Calculations on monoclinic HgZn3S3Te (space group Cm) (uniaxial [001] strain of -0.75%) with LDA (remark: doubtful: it includes the strain energy of another functional's geometry) yield a ΔE vs. the undeformed cell of -0.346 meV/atom.